Simulation summary

anatase polymorph of TiO2 doped substitutionally with 1 Ga (for Ti) and interstitially with 1 H per 8 formula units, relaxed to zero stress, lowest-energy configuration sampled, SG P1; PBEsol (remark: not checked against measurements); lowest optical phonon frequency ω(Γ) for the 25-atom cell with no LO-TO correction 71 cm^-1; frequency of the highest zone-center optical mode (25 atoms per cell, no LO/TO splitting) 3292 cm^-1
hcp Ru(10-10)–F–Ru(10-10) junction with 6.9 F atoms per nm², stack order bottom → top, close-packed rows ∥; LAK + Landauer transport (remark: the same calculation in r2SCAN missed its lab check on sharp joins of pure metals; an idealized interface; a lower structure may exist); specific resistance 0.728 fΩ m²; R̄ 50.8 %; Landauer conductance per unit cross-sectional area 0.6975 ×10¹⁵ S/m²
boron–bromine neutral-atom pair in isolation, lowest state identified, atoms colliding head-on, vs. initial relative kinetic energy; scalar-relativistic LDA (remark: not checked against measurements); distance of closest approach at 1000 eV 0.3579 Å; distance of closest approach at 3000 eV 0.2141 Å
GeSi3 (space group P-4m2, #115), Rh at the Ge position (Rh_Ge), alloy with an ordered atomic arrangement; r²SCAN with HSE06 band edges (remark: such peaks were too low in GaN; this method missed its lab check on levels); luminescence peak if a centre of charge 0 captures a hole radiatively 0.38 eV
bare W(110) versus amorphous Si3N4 with 4.3 NH2 and 4.3 NH per nm², initial uptake of tetrakis(ethylmethylamido)hafnium after the inhibitor trimethoxy(propyl)silane (100 Pa; a full layer wherever it stays), precursor at 10 Pa; transition-state theory on rev-vdW-DF2//r²SCAN+rVV10 (no better than guessing on published processes) (remark: this method missed its lab check on sticking probabilities; first steps on ideal surfaces, not a film's selectivity; one patch of a glass that a learned potential made; the slab has a lower form; this approach missed its lab check on selectivity); log10 of the uptake rate ratio of W(110) to Si3N4 at 150 °C -16.6
adsorbate-free Si(100) with buckled Si-Si dimers in a p(2×2) arrangement, surface Si atom (bonded to H and 3 Si, and to B of the adsorbate; 0.5 Å below the adsorbate-free surface's top heavy atom) beside intact adsorbed BH3, surface coverage 0.85 nm⁻²; HSE06 ΔSCF on r²SCAN+rVV10 geometries (remark: its lab check passed, but had no case like this; partly dissociated, with a bond stretched by over 18%); BE(Si 2p3/2) relative to E_vac of the surface prior to adsorption (single-line experimental calibration) 104.69 eV; EB(Si 2p3/2) − EB(substrate Si 2p3/2) 0.40 eV
V3PN (space group Cmcm, #63), (110) single crystal, transport along [1-10], fully diffuse surface scattering (p = 0); r²SCAN + a Boltzmann size-effect model (remark: not checked against measurements; its bulk resistivity comes from a calculation that missed its lab check; the mean free path is too short for Boltzmann transport to be reliable); electrical resistivity as a 5 nm thin film at 295 K 111 uOhm cm; electrical resistivity as a 10 nm thin film at 295 K 100 uOhm cm; electrical resistivity as a 20 nm thin film at 295 K 95.0 uOhm cm
the aqueous cleavage of the Si-N bond of Si(NH2)3-NHSiH3 (a cluster model of silicon nitride) by HF with H3O⁺, 3 further explicit waters, etchant at 1 mol/L, its parts already together, associative path; r²SCAN-D4/SMD//B3LYP-D4 (remark: this method missed its lab check; probably overstates the barrier, as another protonated group would leave first; another path, with a much lower barrier, may be taken instead; ωB97M-V's Si-N barriers are far below those from measured etch rates); free energy of activation ΔG_act (25 °C, max. rise from reactants or any prior minimum) 56.5 kJ/mol; common logarithm of the transition-state theory (TST) rate per bond per second with 1 molar pre-associated etchant at 25 °C 2.9
dissociative (e,2e) reaction of gas-phase RuO2F2 leading to neutral RuO2F and the F⁺ ion; ωB97M-V//ωB97X-D3(BJ) (remark: not checked against measurements); thermochemical threshold Eth(0 K) 20.49 eV
La-doped wurtzite GaN with La on 8.33% of cation sites, (0001) film, -2% biaxial strain, one Ga44La4N48 SQS, single-domain; r²SCAN (remark: not checked against measurements); elastic tensor component C11 327 GPa; elastic tensor component C12 153 GPa; elastic tensor component C13 112 GPa; elastic tensor component C33 360 GPa; elastic tensor component C44 75 GPa
cleavage of the Si–N bond of the silicon nitride cluster model SiF3-NHSiH3 by NH3 in aqueous solution, 3 additional explicit H₂O, etchant at 1 mol L⁻¹, associative reaction path; DLPNO-CCSD(T)/CBS//B3LYP-D4 plus ωB97M-V/SMD solvation (remark: this method missed its lab check; ωB97M-V's Si-N barriers are far below those from measured etch rates); free energy of activation ΔG_act (25 °C, max. rise from reactants or any prior minimum) 51.2 kJ/mol; log10 of the Eyring rate constant per bond (s⁻¹) at 25 °C and 1 M etchant 3.8
initially bare Si0.5Ge0.5(100), with buckled dimers (p(2×2)), after adsorbing 8.2 F per nm², reaction 1/2 F2(g) → F(surface), 1.23 nm² surface cell; rev-vdW-DF2//r²SCAN+rVV10 (remark: r2SCAN+rVV10 missed its lab check on metals; a rebuilt layer, which a real surface needn't reach; one random arrangement of the alloy); average ΔE of reaction over the coverage range from zero to the present coverage -4.28 eV; incremental reaction energy, averaged from 6.5 per nm² up to this coverage -4.42 eV